Compound, Symmetry, System, Method, Remark, Formation energy [eV]
Mg3Zn4S2Se5, R3m, "neutral Mg vacancy (next to 1 S and 3 Se), 42-atom cell, from the pure elements", DFT-LDA, doubtful: it includes the strain energy of another functional's geometry, 5.1
SrMgCu2, P63/mmc, "neutral Cu vacancy, 32-atom cell, from the pure elements", r²SCAN+SOC, doubtful: it includes the strain energy of another functional's geometry, 0.5
MgIrRhAl, "F4̄3m, cubic", "point defect Al_Ir⁰, 32 atoms per supercell, pure elements as reference", r²SCAN-L, doubtful: it includes the strain energy of another functional's geometry, 1.0
GaAl₃As₄, "I4̄2m, tetragonal", "point defect V_Al⁰ (site 2 of 2), 32 atoms per supercell, pure elements as reference", r²SCAN, -, 4.4